Calculated properties

r2SCAN+rVV10 predicts that a single Zn adatom at a close-packed step of Ta(110) (remark: this method missed its lab check on metal adatoms; the slab's magnetism may be an artefact) has an adsorption energy of the adatom attached to the step from the lower terrace, free-atom reference (negative = bound) of -2.422 eV.
RPBE gives one Mg adatom at the A step of Pt(111), the step with a square microfacet (remark: the same calculation in r2SCAN+rVV10 missed its lab check on metal adatoms) an adsorption energy of the adatom attached to the step from the lower terrace, free-atom reference (negative = bound) of -3.445 eV.
DFT-PBEsol predicts that an isolated Ta atom adsorbed at the B-type ledge of Os(0001) (triangular microfacet geometry) (remark: the same calculation in r2SCAN+rVV10 missed its lab check on metal adatoms) has an adsorption energy of the adatom attached to the step from the lower terrace, free-atom reference (negative = bound) of -9.394 eV.
DFT-PBEsol predicts that a single Fe adatom at a close-packed step of Ir(100) (remark: the same calculation in r2SCAN+rVV10 missed its lab check on metal adatoms) has an adsorption energy of the adatom attached to the step from the lower terrace, free-atom reference (negative = bound) of -6.157 eV.
DFT-PBEsol predicts that an isolated Cr atom adsorbed at the B-type ledge of Pd(111) (triangular microfacet geometry) (remark: the same calculation in r2SCAN+rVV10 missed its lab check on metal adatoms; the adatom is metastable, as it's lower once it enters or rearranges the surface; the program warned about an electronic state) has an adsorption energy of the adatom attached to the step from the lower terrace, free-atom reference (negative = bound) of -4.284 eV.
r2SCAN+rVV10 gives a single Sn adatom at a close-packed step of Au(100) (remark: this method missed its lab check on metal adatoms) an adsorption energy of the adatom attached to the step from the lower terrace, free-atom reference (negative = bound) of -4.409 eV.
r2SCAN+rVV10 predicts that a single Ru adatom at a close-packed step of Ni(100) (remark: this method missed its lab check on metal adatoms; the adatom is metastable, as it's lower once it enters or rearranges the surface) has an adsorption energy of the adatom attached to the step from the lower terrace, free-atom reference (negative = bound) of -5.705 eV.
r2SCAN+rVV10 gives a single Mg adatom at an A step (with a square microfacet) of Al(111) (remark: this method missed its lab check on metal adatoms) an adsorption energy of the adatom attached to the step from the lower terrace, free-atom reference (negative = bound) of -1.950 eV.
r2SCAN+rVV10 predicts that a single Ni adatom at an A step (with a square microfacet) of Cu(111) (remark: this method missed its lab check on metal adatoms) has an adsorption energy of the adatom attached to the step from the lower terrace, free-atom reference (negative = bound) of -3.919 eV.